Compound & System & Theory & Remark & Result \\
\hline
amorphous SiO2 with one OH group to six Si (modelled as Si36O75H6) & reaction Si-OH + HCl → Si-Cl + H2O of one molecule with one Si-OH bond, at one 1.62 Å bond picked for a low transition state, with the attacked Si bonded to 4 O, and the leaving O to 1 H and 1 Si at an angle of 118° to the bond & PBE0-D3(BJ) on r2SCAN+rVV10 geometries & not checked against measurements; the glass is a bond-switching model & energy of the molecule beside the bond before it reacts (relative to the free gas and the empty glass) -0.54 eV \\
gas-phase reaction HCl + Si(CH3)(OSiH3)3 → CH4 + SiCl(OSiH3)3 & second reactant: a molecular model of a methyl; surface modeled: a low-k organosilicate & ωB97M-V//ωB97X-D3(BJ) & - & Eckart tunneling factor at the highest transition state (100 °C) 1; Eckart tunneling factor at the highest transition state (200 °C) 1; Eckart tunneling factor at the highest transition state (300 °C) 1; Eckart tunneling factor at the highest transition state (400 °C) 1 \\